Simulation summary

[LAK on r2SCAN geometries] underdense amorphous InGaZnO₄ of density 5.53 g/cm³, O atom (bonded to 1 In, 1 Ga and 2 Zn; 3.79 Å from the defect) at interstitial H (charge -1; as a hydroxyl; nearest metals Ga at 2.3 Å, Zn at 2.4 Å, Zn at 2.7 Å, Ga at 2.8 Å and In at 2.9 Å) (remark: such values missed their lab check; a learned potential made the glass; metals trap two of the electrons, and in HSE06 such forms are almost never as stable as charge +1): ¹⁷O quadrupolar coupling constant C_Q = 2.45 MHz